La2RuPd intermetallic (No. 38); HSE06; volume 24.5 Å³ per atom
ZrTi2Pt3GeSi2 (Cm); HSE06; volume 17.6 Å³ per atom
ScTaO4 (scandium tantalum oxide) (No. 15); PET-OMat-S+D3(BJ) (machine-learned potential); volume 11.1 Å³ per atom
SnGe (tin germanide) (No. 187), ε_[0001] = -1%, uniaxial; PBEsol; volume 28.3 Å³ per atom
Hg2Zn2SSe3 (R3m); r²SCAN; volume 25.1 Å³ per atom
HfGe (hafnium germanide) (No. 63); MACE-MPA-0 (machine-learned potential); volume 18.4 Å³ per atom
Ti2NbSn (Fm-3m); r²SCAN+D3(BJ); volume 17.4 Å³ per atom
SnGe2Si2 (No. 8); PET-MAD-S 1.6 (machine-learned potential); volume 23.9 Å³ per atom